Relaxed structures from a DFT study of P on B's site at the B core of the 30° Shockley partial in BP (F-43m)

They can include metastable forms and reference structures, such as a clean host or a free molecule. Learned potentials proposed many of the starting structures, and made any amorphous part.

The defect in the dipole's cell (B287P289), relaxed in r2SCAN:
576
Lattice="17.1489 -15.7539 0.7958 16.2748 15.7539 -0.6512 0 0 12.8304" pbc="T T T"
P 10.003 7.538 -0.246
B 11.874 8.188 -0.156
B 22.986 8.195 -0.205
P 13.763 4.908 -0.102
P 19.324 4.914 -0.081
B 15.617 5.562 -0.081
B 21.163 5.576 -0.125
P 15.601 7.526 -0.095
P 21.147 7.529 -0.135
B 17.455 8.178 -0.091
P 17.463 10.14 -0.07
P 11.892 10.164 -0.138
B 13.767 10.806 -0.079
B 19.314 10.79 -0.088
P 17.53 2.291 -0.011
B 13.811 2.944 -0.046
B 19.361 2.956 -0.039
P 13.818 12.772 -0.017
P 19.342 12.753 -0.036
B 15.691 13.43 0.008
P 10.334 -0.368 0.148
P 15.788 -0.333 0.089
B 12.125 0.312 0.078
B 17.616 0.326 0.07
B 10.369 -2.345 0.244
B 21.47 -2.278 0.221
P 23.42 -5.547 0.365
B 8.579 -5.027 0.375
P 8.581 -3.115 0.373
P 25.292 -2.859 0.411
P 6.717 -5.625 0.465
B 25.29 -4.864 0.453
B 4.906 -2.349 0.572
B 27.214 -2.26 0.723
P 4.959 -0.354 0.704
B 3.178 0.332 0.785
P 32.972 -0.337 0.92
B 31.159 0.336 0.961
P 3.369 2.309 0.955
B 5.268 2.951 1.032
P 27.39 -0.293 1.079
P 5.308 4.922 1.102
P 25.913 2.309 1.219
B 27.682 3.02 1.18
P 27.642 4.964 1.233
B 7.189 5.552 1.257
B 23.914 5.621 1.339
B 9.069 8.212 1.325
P 9.143 2.239 1.431
P 10.958 4.901 1.424
P 23.917 7.566 1.37
B 10.999 2.929 1.49
B 22.107 2.976 1.498
P 16.55 4.908 1.533
P 22.09 4.933 1.471
B 12.82 5.562 1.482
B 18.395 5.564 1.523
P 12.809 7.532 1.464
P 18.378 7.522 1.509
B 14.672 8.182 1.505
B 20.224 8.174 1.48
P 14.687 10.149 1.527
P 20.228 10.129 1.497
B 16.548 10.801 1.544
P 7.676 -0.541 1.601
B 20.396 0.334 1.649
P 14.755 2.287 1.583
P 20.284 2.296 1.567
B 16.596 2.946 1.582
P 16.592 12.766 1.601
B 18.448 13.424 1.594
P 14.985 -13.434 1.739
B 16.837 -12.771 1.739
P 13.025 -0.344 1.715
P 18.566 -0.33 1.678
P 24.07 -0.275 1.667
B 9.385 0.29 1.718
B 14.854 0.324 1.685
P 16.877 -10.807 1.8
B 18.736 -10.154 1.822
B 13.204 -10.138 1.84
P 18.75 -8.186 1.848
B 15.043 -7.53 1.84
P 15.025 -5.57 1.833
B 16.869 -4.914 1.825
P 11.29 -2.98 1.849
P 16.823 -2.951 1.781
B 13.114 -2.307 1.792
B 18.665 -2.294 1.78
P 13.201 -8.185 1.864
B 20.612 -7.535 1.891
P 20.603 -5.563 1.876
B 11.323 -4.94 1.885
B 22.465 -4.901 1.935
P 22.429 -2.928 1.873
B 24.286 -2.233 1.934
P 24.353 -8.21 2.031
B 9.5 -7.563 1.959
P 9.493 -5.62 1.972
B 7.65 -2.438 1.965
B 25.772 0.519 1.979
P 26.232 -5.551 2.099
B 5.796 -4.982 2.094
P 5.811 -3.037 2.127
B 28.115 -4.924 2.251
P 28.157 -2.953 2.317
B 6.029 0.294 2.279
B 30.059 -2.315 2.39
P 2.27 -0.343 2.371
B 0.454 0.332 2.414
P 30.256 -0.336 2.551
B 28.477 0.333 2.628
P 6.217 2.258 2.628
P 28.539 2.326 2.759
B 8.133 2.867 2.942
P 24.826 3.078 2.925
P 8.133 4.87 2.904
B 26.733 5.624 2.866
P 24.839 5.188 2.966
B 10.004 5.549 2.993
P 10.003 7.538 2.962
B 22.992 8.182 3.009
P 11.956 2.275 3.142
P 13.761 4.907 3.107
P 19.321 4.911 3.129
B 15.614 5.561 3.127
B 21.16 5.572 3.086
P 15.601 7.525 3.113
P 21.148 7.527 3.074
B 11.873 8.19 3.053
B 17.455 8.178 3.117
P 17.466 10.141 3.137
P 11.89 10.167 3.073
B 13.764 10.807 3.133
B 19.32 10.793 3.119
B 23.069 0.313 3.229
P 17.533 2.29 3.198
P 22.827 2.253 3.162
B 13.806 2.941 3.163
B 19.363 2.952 3.176
P 13.811 12.774 3.197
P 19.358 12.757 3.168
B 15.684 13.43 3.221
P 17.736 -13.438 3.334
P 15.802 -0.332 3.294
P 21.277 -0.335 3.291
B 12.069 0.312 3.306
B 17.633 0.327 3.277
B 14.093 -12.761 3.373
B 19.607 -12.776 3.362
P 14.112 -10.801 3.428
P 19.656 -10.811 3.427
B 15.96 -10.148 3.415
P 15.967 -8.186 3.44
B 17.819 -7.533 3.448
P 17.803 -5.57 3.439
B 14.095 -4.919 3.438
P 14.052 -2.959 3.397
P 19.606 -2.955 3.41
B 15.885 -2.297 3.374
B 21.453 -2.294 3.437
P 10.236 -0.375 3.377
B 21.529 -10.166 3.49
P 10.438 -8.187 3.539
P 21.548 -8.19 3.511
B 12.28 -7.533 3.481
P 12.259 -5.581 3.477
B 19.655 -4.917 3.461
B 10.354 -2.332 3.456
B 23.419 -7.538 3.602
P 23.421 -5.55 3.573
B 8.554 -4.963 3.59
P 8.541 -3.001 3.59
P 25.304 -2.877 3.614
P 6.715 -5.622 3.676
B 25.295 -4.873 3.659
B 4.939 -2.351 3.778
B 27.235 -2.274 3.915
P 5.08 -0.372 3.886
B 25.798 0.506 3.869
B 3.251 0.322 3.964
P 27.491 -0.308 4.178
P 32.949 -0.337 4.151
B 31.13 0.335 4.198
P 3.382 2.303 4.155
B 5.276 2.942 4.229
P 5.313 4.918 4.304
B 27.65 3.034 4.392
P 27.633 4.971 4.453
B 7.192 5.55 4.462
B 9.068 8.212 4.534
P 9.117 2.23 4.646
P 25.873 2.313 4.598
P 10.953 4.895 4.633
B 23.908 5.618 4.628
P 23.914 7.563 4.609
B 10.986 2.92 4.7
P 16.548 4.906 4.741
P 22.075 4.928 4.691
B 12.816 5.558 4.69
B 18.391 5.561 4.731
P 12.808 7.529 4.672
P 18.376 7.519 4.718
B 14.672 8.179 4.712
B 20.221 8.172 4.689
P 14.688 10.146 4.733
P 20.224 10.126 4.707
P 24.168 -0.277 4.773
P 14.755 2.287 4.789
P 20.261 2.293 4.805
B 16.593 2.944 4.79
B 22.07 2.972 4.774
B 16.55 10.799 4.75
P 16.596 12.764 4.805
B 18.454 13.424 4.796
P 13.04 -0.343 4.904
P 18.553 -0.334 4.906
B 14.862 0.323 4.881
B 20.375 0.329 4.886
P 14.976 -13.434 4.959
B 16.831 -12.77 4.954
P 16.873 -10.806 5.011
B 18.734 -10.152 5.031
B 13.198 -10.138 5.049
B 15.042 -7.53 5.049
P 15.023 -5.571 5.043
B 16.867 -4.916 5.035
P 11.294 -2.983 5.05
P 16.819 -2.953 4.991
B 13.117 -2.308 4.994
B 18.66 -2.296 4.993
B 9.278 0.278 4.984
P 13.198 -8.183 5.075
P 18.75 -8.185 5.057
B 20.613 -7.533 5.1
P 20.606 -5.562 5.084
B 11.324 -4.942 5.088
B 22.47 -4.899 5.143
P 22.439 -2.924 5.077
B 24.308 -2.232 5.122
P 24.354 -8.212 5.238
B 9.498 -7.567 5.161
P 9.493 -5.623 5.161
P 26.229 -5.55 5.31
B 5.791 -4.986 5.307
B 7.625 -2.431 5.263
P 5.798 -3.045 5.353
B 28.109 -4.918 5.464
P 28.146 -2.942 5.536
B 30.042 -2.31 5.605
P 2.3 -0.344 5.557
B 0.483 0.332 5.604
B 5.917 0.312 5.551
P 7.618 -0.536 5.663
P 30.166 -0.326 5.787
P 6.194 2.271 5.849
B 28.32 0.359 5.868
P 28.492 2.337 5.988
P 8.129 4.873 6.114
B 26.705 5.606 6.083
B 8.123 2.876 6.154
B 24.877 2.967 6.199
P 24.87 4.938 6.178
B 10.002 5.548 6.202
P 10.003 7.537 6.17
B 22.983 8.193 6.225
P 11.964 2.275 6.346
P 23.059 2.308 6.329
P 13.762 4.907 6.315
P 19.315 4.909 6.339
B 15.614 5.56 6.336
B 21.153 5.573 6.298
P 15.6 7.524 6.321
P 21.144 7.527 6.283
B 11.874 8.188 6.26
B 17.454 8.177 6.326
P 17.463 10.139 6.346
P 11.892 10.164 6.278
B 13.767 10.806 6.337
B 19.314 10.791 6.328
B 23.209 0.354 6.408
P 17.519 2.287 6.413
B 13.809 2.943 6.37
B 19.342 2.949 6.396
P 13.817 12.773 6.399
P 19.342 12.753 6.379
B 15.69 13.431 6.423
P 17.745 -13.438 6.537
P 15.784 -0.336 6.507
P 21.361 -0.322 6.479
B 12.125 0.312 6.494
B 17.611 0.323 6.49
B 14.071 -12.765 6.587
B 19.614 -12.778 6.564
P 14.103 -10.802 6.64
P 19.66 -10.812 6.632
B 15.955 -10.149 6.624
P 15.966 -8.186 6.649
P 17.805 -5.568 6.646
B 14.089 -4.921 6.647
P 14.045 -2.96 6.606
P 19.616 -2.947 6.615
B 15.878 -2.299 6.583
B 21.468 -2.283 6.637
P 10.334 -0.371 6.562
B 21.532 -10.17 6.695
P 21.55 -8.192 6.718
B 12.267 -7.54 6.691
B 17.819 -7.532 6.656
P 12.251 -5.584 6.687
B 19.659 -4.913 6.669
B 10.369 -2.347 6.66
P 10.424 -8.199 6.752
B 23.419 -7.539 6.81
P 23.42 -5.551 6.781
B 8.578 -5.029 6.793
P 8.581 -3.116 6.79
P 25.292 -2.864 6.827
P 6.716 -5.626 6.885
B 25.29 -4.867 6.869
B 4.906 -2.349 6.988
B 27.21 -2.254 7.141
P 4.962 -0.354 7.119
B 3.181 0.331 7.2
P 32.971 -0.337 7.336
B 31.156 0.336 7.378
P 3.372 2.309 7.37
B 5.27 2.95 7.446
P 27.369 -0.284 7.499
P 5.31 4.921 7.517
B 27.603 3.025 7.634
P 27.624 4.966 7.666
B 7.19 5.551 7.672
B 9.069 8.211 7.741
P 9.142 2.239 7.844
P 25.77 2.393 7.833
P 10.957 4.899 7.839
B 23.925 5.609 7.789
P 23.92 7.55 7.795
B 10.998 2.928 7.906
B 22.125 2.968 7.932
P 22.094 4.926 7.885
B 12.818 5.56 7.898
B 18.392 5.562 7.941
P 12.808 7.531 7.88
P 18.377 7.521 7.926
B 14.671 8.182 7.92
B 20.223 8.174 7.898
P 14.687 10.149 7.942
P 20.227 10.129 7.913
P 7.674 -0.545 8.018
P 14.749 2.286 8.001
P 20.299 2.296 7.989
B 16.588 2.942 8.002
P 16.547 4.905 7.951
B 16.548 10.801 7.959
P 16.592 12.766 8.015
B 18.448 13.425 8.009
P 13.022 -0.345 8.131
P 18.565 -0.33 8.095
P 24.07 -0.276 8.087
B 9.384 0.289 8.133
B 14.85 0.322 8.102
B 20.394 0.333 8.066
P 14.98 -13.433 8.161
B 16.835 -12.771 8.156
P 16.876 -10.807 8.216
B 18.736 -10.154 8.237
P 15.024 -5.571 8.249
B 16.868 -4.915 8.241
P 16.822 -2.952 8.197
B 13.113 -2.309 8.208
B 18.664 -2.294 8.196
B 13.192 -10.139 8.261
P 13.196 -8.185 8.283
P 18.75 -8.187 8.263
B 15.04 -7.531 8.257
B 20.612 -7.536 8.307
P 20.603 -5.565 8.292
B 11.322 -4.942 8.301
P 11.29 -2.983 8.265
P 22.429 -2.93 8.286
B 24.282 -2.233 8.342
P 24.354 -8.211 8.447
B 9.497 -7.565 8.38
P 9.491 -5.623 8.389
B 22.464 -4.902 8.351
B 7.649 -2.44 8.382
B 25.761 0.532 8.396
P 26.232 -5.551 8.514
B 5.795 -4.981 8.511
P 5.81 -3.037 8.544
B 28.115 -4.922 8.666
P 28.155 -2.95 8.732
B 6.03 0.292 8.696
B 30.057 -2.313 8.806
P 2.272 -0.343 8.785
B 0.457 0.332 8.828
P 30.25 -0.334 8.967
B 28.471 0.339 9.043
P 6.218 2.257 9.043
P 28.524 2.333 9.18
P 8.133 4.869 9.319
B 26.701 5.618 9.29
B 8.132 2.867 9.357
B 24.833 3.12 9.386
P 24.841 5.019 9.384
B 10.003 5.548 9.409
P 10.003 7.538 9.377
B 22.996 8.181 9.425
P 23.049 2.335 9.536
P 13.759 4.905 9.523
P 19.329 4.91 9.543
B 15.613 5.561 9.543
B 21.169 5.572 9.501
P 15.6 7.525 9.528
P 21.152 7.526 9.488
B 11.873 8.19 9.468
B 17.454 8.179 9.533
P 11.89 10.167 9.488
B 13.764 10.808 9.547
B 19.319 10.794 9.534
B 23.086 0.357 9.638
P 11.953 2.273 9.558
P 17.538 2.289 9.614
B 13.801 2.94 9.58
B 19.374 2.95 9.59
P 17.466 10.142 9.552
P 13.812 12.775 9.611
P 19.357 12.758 9.583
B 15.684 13.431 9.635
P 17.741 -13.438 9.746
P 15.802 -0.333 9.71
P 21.298 -0.315 9.702
B 12.065 0.311 9.723
B 17.632 0.326 9.691
B 14.085 -12.759 9.789
B 19.61 -12.776 9.774
P 14.111 -10.8 9.844
P 19.658 -10.811 9.841
B 15.96 -10.147 9.829
P 14.051 -2.96 9.812
P 19.611 -2.949 9.823
B 15.884 -2.297 9.789
B 21.457 -2.278 9.845
P 10.232 -0.376 9.792
B 21.53 -10.166 9.904
P 15.968 -8.185 9.855
P 21.549 -8.19 9.926
B 12.27 -7.537 9.898
B 17.82 -7.532 9.863
P 12.256 -5.584 9.893
P 17.805 -5.568 9.854
B 14.093 -4.92 9.853
B 19.657 -4.913 9.876
B 10.353 -2.333 9.871
P 10.43 -8.2 9.958
B 23.419 -7.538 10.018
P 23.421 -5.549 9.987
B 8.554 -4.965 10.006
P 8.542 -3.004 10.005
P 25.305 -2.872 10.026
P 6.716 -5.624 10.091
B 25.295 -4.87 10.072
B 4.938 -2.35 10.193
B 27.235 -2.265 10.33
P 5.079 -0.372 10.302
B 25.802 0.528 10.287
B 3.25 0.322 10.38
P 27.483 -0.297 10.595
P 32.951 -0.337 10.564
B 31.135 0.336 10.608
P 3.383 2.303 10.57
B 5.276 2.942 10.644
P 5.313 4.917 10.72
B 27.628 3.033 10.807
P 25.803 2.389 10.866
P 27.636 4.97 10.859
B 7.192 5.55 10.877
B 9.068 8.213 10.949
P 10.952 4.894 11.049
B 23.929 5.614 11.018
P 23.923 7.553 11.016
P 9.117 2.229 11.062
B 10.985 2.919 11.116
B 22.132 2.975 11.147
P 22.098 4.931 11.101
B 12.816 5.557 11.106
B 18.396 5.564 11.144
P 12.808 7.529 11.086
P 18.378 7.522 11.131
B 14.672 8.18 11.127
B 20.223 8.174 11.102
P 14.688 10.147 11.148
P 20.225 10.127 11.121
P 24.179 -0.267 11.181
P 14.756 2.287 11.203
P 20.306 2.3 11.203
B 16.597 2.945 11.202
P 16.551 4.907 11.155
B 16.55 10.8 11.165
P 16.596 12.765 11.219
B 18.454 13.424 11.211
P 13.039 -0.344 11.319
P 18.561 -0.328 11.318
B 14.861 0.323 11.295
B 20.385 0.336 11.294
P 14.987 -13.433 11.365
B 16.838 -12.77 11.362
P 16.877 -10.806 11.423
B 18.736 -10.152 11.445
B 16.868 -4.914 11.449
P 16.822 -2.951 11.405
B 13.117 -2.308 11.409
B 18.663 -2.292 11.406
B 9.277 0.279 11.403
B 13.199 -10.136 11.464
P 13.199 -8.183 11.489
P 18.751 -8.184 11.471
B 15.043 -7.529 11.464
B 20.614 -7.532 11.514
P 15.024 -5.57 11.458
P 20.607 -5.56 11.498
B 11.324 -4.941 11.503
P 11.294 -2.982 11.465
P 22.441 -2.918 11.489
B 24.306 -2.223 11.533
B 9.499 -7.565 11.575
P 9.494 -5.624 11.576
B 22.47 -4.894 11.556
P 24.354 -8.211 11.653
P 26.229 -5.547 11.723
B 5.79 -4.986 11.72
B 7.624 -2.432 11.676
P 5.797 -3.045 11.768
B 28.11 -4.917 11.878
P 28.148 -2.941 11.947
B 30.045 -2.309 12.02
P 2.299 -0.343 11.972
B 0.483 0.332 12.019
B 5.915 0.311 11.967
P 7.615 -0.54 12.079
P 30.173 -0.327 12.199
B 28.333 0.361 12.274
P 6.192 2.27 12.266
P 28.522 2.335 12.365
B 24.899 2.97 12.546
P 8.128 4.873 12.53
B 26.714 5.608 12.49
B 8.122 2.875 12.569
P 24.88 4.941 12.58
B 10.001 5.549 12.617
P 23.08 2.315 12.738
B 23.221 0.362 12.819
P 11.965 2.276 12.76
P 21.368 -0.316 12.892
P 17.746 -13.438 12.95
B 14.091 -12.765 12.985
B 19.615 -12.778 12.978
P 14.112 -10.802 13.047
P 19.66 -10.812 13.046
B 15.96 -10.149 13.037
P 14.046 -2.959 13.02
P 19.618 -2.943 13.029
B 15.88 -2.297 12.997
B 21.532 -10.169 13.11
P 15.969 -8.185 13.062
P 21.549 -8.191 13.132
B 12.27 -7.539 13.105
B 17.821 -7.53 13.07
P 12.252 -5.583 13.1
P 17.807 -5.566 13.061
B 14.09 -4.92 13.061
B 19.661 -4.91 13.083
P 10.428 -8.197 13.162
B 23.419 -7.538 13.224
